Simulation summary

Si(100)-(2×1), with one Br on each dimer atom, one impact of a neutral 50 eV Ar atom, incident at 30° from the normal, on a line that passes 1.79 Å from Br 2.1 Å above the top and 1.40 Å from Si at the top, slab at 0 K, depths below the host's highest atom, negative above it | r2SCAN molecular dynamics (remark: one trajectory, not a mean) | gain in potential energy (at 0.8 fs): -0.01 eV | gain in potential energy (at 5 fs): 0.02 eV | gain in potential energy (at 9.2 fs): 0.34 eV | gain in potential energy (at 13.4 fs): 1.82 eV | gain in potential energy (at 17.7 fs): 5.10 eV | gain in potential energy (at 22.2 fs): 6.53 eV